| Compound | Space group | Theory | ΔEf [eV atom⁻¹] |
|---|---|---|---|
| MoAsP | P2/c | DFT (PBEsol) | -0.45 |
| Ga₅InP₄Sb₂ | P3m1 | PBEsol+D3 | -0.21 |